Formula & Space group & System & Functional & Remark & Result & lab value \\
\hline
GeNb4Pd4Si3 & Pm, monoclinic & -1.2% uniaxial strain along [010] & GGA-PBEsol & - & DOS near E_F (about ±0.4 eV) 0.569 states/eV per atom; E_strained − E_unstrained 0.842 meV atom⁻¹; uniaxial stress (tension positive) -1.593 GPa & - \\
Al5As6In2P & R3m, rhombohedral & - & SCAN+rVV10 & - & average electron effective mass 0.34 m0 & - \\
PbW3 & Pm-3n, cubic & - & DFT-LDA & - & V/N 16.6 Å3/atom & - \\
niobium diarsenide & Pa-3, cubic & - & MS2 & doubtful: it includes the strain energy of another functional's geometry & energy per atom referenced to the C2/m structure 791.5 meV atom⁻¹ & - \\
AgAu8Sn2 & C2/m, monoclinic & - & r²SCAN & doubtful: it includes the strain energy of another functional's geometry & formation energy from the elements 0.00 eV atom⁻¹ & - \\
Mg2SnSiN4 & I-42m & at 1.5 GPa & HSE & - & calculated smallest direct gap 3.329 eV; hole effective mass (harmonic mean over directions) 1.316 m0 & - \\
tetragonal tungsten trioxide & P4/ncc, tetragonal & - & r²SCAN & - & average electron effective mass 0.30 m0 & WO3 (P21/c): electron mass = 0.9 m_e (298 K, approximate value) \\
triiron nitride & P-6m2, hexagonal & - & HSE & - & calculated energy gap 0.00 eV & - \\
AlAs2B5N4 & R3, rhombohedral & - & DFT-LDA & doubtful: it includes the strain energy of another functional's geometry & formation energy from the elements -0.58 eV atom⁻¹ & - \\
Zr2CdN & Cmcm & - & GGA-PBEsol & - & θ_D^el 407.2 K & - \\
Sc2Ni2Zn & Immm & - & GGA-PBEsol & - & formation energy from the elements -0.51 eV atom⁻¹ & - \\
Ga6InP4Sb3 & Cm, monoclinic & +0.5% uniaxial strain along [010] & r²SCAN & - & lattice parameter a 13.65 Å; cell parameter along the b axis 4.111 Å; unit cell dimension c 12.23 Å; ρ_calc 4.970 g cm⁻³; average nearest-neighbor distance 2.437 Å; shortest P–neighbor distance in the first coordination shell 2.351 Å & - \\
Co4NiPd5 & P2/m, monoclinic & - & PET-OMat-S (machine-learned potential) & without LO-TO splitting & highest-frequency Γ mode without LO–TO splitting 247 cm^-1 & - \\
ordered Si0.5Sn0.5 & I-4, tetragonal & +1.6% biaxial strain in the (001) plane & GGA-PBEsol & - & hole effective mass (harmonic mean over directions) 0.085 m0; E_strained − E_unstrained 4.258 meV atom⁻¹; ⟨σ_∥⟩ (tension positive) 1.579 GPa & - \\
1T-NbS2 & P-3m1 & -0.5% uniaxial strain along [0001] & DFT-LDA & - & DOS near E_F (about ±0.2 eV) 0.613 states/eV per atom; avg. Fermi velocity v_F 4.410 10⁵ m/s & - \\
CoFeSi & P3m1, trigonal & - & r²SCAN & - & DOS near E_F (about ±0.2 eV) 0.233 states/eV per atom; spin polarization P close to the Fermi level 95.42 %; highest spin moment of any atom 2.861 μ_B & - \\
VCo7 & P-6m2 & - & r²SCAN & doubtful & V/N 10.8 Å3/atom & - \\
Re2S6W & P-6m2, hexagonal & - & r²SCAN+D3(BJ) & - & V/N 18.8 Å3/atom & - \\
AlGaIn4Pd2 & P-6m2, hexagonal & - & PET-OMat-S (machine-learned potential) & - & V/N 21.2 Å3/atom & - \\
C3GeSi10 & R3m, rhombohedral & - & DFT-LDA & doubtful: it includes the strain energy of another functional's geometry & formation energy from the elements 0.62 eV atom⁻¹ & - \\
Pb4SnTe5 & Imm2, orthorhombic & on the lattice of Cd4SnTe5 & r²SCAN & - & average electron effective mass 0.26 m0 & - \\
SnU & P6_3/mmc, hexagonal & - & r²SCAN & doubtful: it relaxed to a cell whose proportions differ from the given one's by over 8% & formation energy from the elements 0.14 eV atom⁻¹ & - \\
Ga3La2Ni4Zn & P-4m2, tetragonal & -1.2% uniaxial strain along [110] & r²SCAN & - & lattice parameter a 4.229 Å; unit cell dimension c 9.662 Å; ρ_calc 7.567 g cm⁻³; average nearest-neighbor distance 2.573 Å; shortest Zn–neighbor distance in the first coordination shell 2.458 Å; d_max from Zn to its first coordination shell 2.458 Å & - \\
Ni2P2Zr & I4/mmm, tetragonal & - & r²SCAN & - & formation energy from the elements -0.92 eV atom⁻¹ & - \\
C5H6N2S5 & P-1, triclinic & - & PBEsol+D3 & - & hole effective mass (harmonic mean over directions) 3.255 m0 & - \\
AlMo3 & Fm-3m, cubic & on the lattice of Fe3Al & PBEsol+SOC & - & DOS near E_F (about ±0.2 eV) 0.514 states/eV per atom & - \\
barium monogermanide & P-1, triclinic & - & GGA-PBEsol & - & K_0 31 GPa & - \\
BCuTi & P-3m1, trigonal & +3% biaxial strain in the (0001) plane & GGA-PBEsol & doubtful: the average over energy may be far from the value at the Fermi level itself, and can even change the other way & DOS near E_F (about ±0.2 eV) 0.432 states/eV per atom & - \\
ordered Mg0.5Zn0.5Se & P3m1, trigonal & - & r²SCAN & - & formation energy from the elements -1.14 eV atom⁻¹ & - \\
C24H20ClNO2S2 & P-1 & - & rVV10 & doubtful & average electron effective mass 6.51 m0 & - \\
ordered Cd0.75Zn0.25S & R-3m, rhombohedral & at 12 GPa & GGA-PBEsol & - & strong optical absorption onset E_onset at 10 μm⁻¹ 2.928 eV; reflectivity at 589 nm 30.84 %; 589 nm refractive index 3.497; extinction coefficient k at 589 nm 0.030; 193 nm refractive index 1.514; extinction coefficient k at 193 nm 2.359 & - \\
HfS8Sn2V & P3m1, trigonal & spins ferromagnetic & r²SCAN+D3(BJ) & - & total magnetic moment per atom 0.08 Bohr magnetons per atom & - \\